Compound & Symmetry & Case & Functional & Result \\
\hline
copper & Fm-3m & substitutional-interstitial Rh-H pair (Rh on the Cu site), separated by 1.67 Å, 3 host atoms adjacent to both, 3 Cu around H, 108-site supercell & r2SCAN & relaxation volume change ΔV_rel on pairing 1.5 Å³; largest displacement among the host lattice atoms 0.13 Å; Rh Bader charge -0.34 e; closest Rh-Cu contact 2.54 Å; offset Δr(Rh) from the lattice site 0.06 Å; H Bader charge -0.23 e \\
ruthenium & P63/mmc & interstitial-substitutional H-S pair (S on the Ru site), supercell of 96 sites, d_pair = 2.17 Å, no host neighbors in common, CN(H–Ru) = 3 & r2SCAN & relaxation volume change ΔV_rel on pairing 1.3 Å³; largest displacement among the host lattice atoms 0.09 Å; H Bader charge -0.20 e; closest H-Ru contact 1.77 Å; S Bader charge -0.50 e; closest S-Ru contact 2.30 Å \\
copper dialuminide & I4/mcm & substitutional-interstitial Mn-N pair (Mn on the Cu site), θ-type cell of 96 sites, r = 3.87 Å, 1 common host neighbour, 4 Al around N & r2SCAN & relaxation volume change ΔV_rel on pairing -0.3 Å³; largest displacement among the host lattice atoms 0.17 Å; Mn Bader charge -1.90 e; closest Mn-Cu contact 2.41 Å; offset Δr(Mn) from the lattice site 0.01 Å; N Bader charge -2.41 e \\
molybdenum & Im-3m & substitutional Cu-Cl pair (both on Mo sites), 108-site supercell, 2.98 Å apart on lattice sites 2.73 Å apart, no shared host neighbours & r2SCAN & relaxation volume change ΔV_rel on pairing 0.3 Å³; largest displacement among the host lattice atoms 0.08 Å; Cu Bader charge -0.37 e; closest Cu-Mo contact 2.73 Å; offset Δr(Cu) from the lattice site 0.02 Å; Cl Bader charge -0.78 e \\
nickel monosilicide & Pnma & Ga_Si–O_Ni pair with O off-center, MnP-type, 96-site supercell, pair separation 4.47 Å, lattice-site separation 3.75 Å, no common host neighbors, O coordinated by 3 Si & r2SCAN & relaxation volume change ΔV_rel on pairing -0.2 Å³; largest displacement among the host lattice atoms 0.32 Å; Ga Bader charge 0.46 e; closest Ga-Ni contact 2.38 Å; offset Δr(Ga) from the lattice site 0.08 Å; O Bader charge -1.73 e \\
niobium & Im-3m & substitutional-interstitial Ti-O pair (Ti on the Nb site), separated by 3.69 Å, 2 host atoms adjacent to both, 6 Nb around O, 108-site supercell & r2SCAN & relaxation volume change ΔV_rel on pairing 0.0 Å³; largest displacement among the host lattice atoms 0.40 Å; Ti Bader charge 0.97 e; closest Ti-Nb contact 2.85 Å; offset Δr(Ti) from the lattice site 0.04 Å; O Bader charge -1.38 e \\
nickel monoaluminide & Pm-3m & Cu_Ni–O_Ni pair (with O off-center), CsCl-type structure, 108-site supercell, pair separation 3.30 Å, lattice-site separation 4.05 Å, 2 shared host neighbors, O coordinated by 4 Al and 1 Ni & r2SCAN & relaxation volume change ΔV_rel on pairing 0.2 Å³; largest displacement among the host lattice atoms 0.29 Å; Cu Bader charge -1.44 e; closest Cu-Al contact 2.51 Å; offset Δr(Cu) from the lattice site 0.02 Å; O Bader charge -1.72 e \\
Al & Fm-3m & Co-N pair (Co on Al's site and interstitial N), 108-site supercell, 3.46 Å apart, sharing 2 host neighbours, N beside 4 Al & r2SCAN & relaxation volume change ΔV_rel on pairing 1.2 Å³; largest displacement among the host lattice atoms 0.18 Å; Co Bader charge -1.37 e; closest Co-Al contact 2.65 Å; offset Δr(Co) from the lattice site 0.12 Å; N Bader charge -2.47 e \\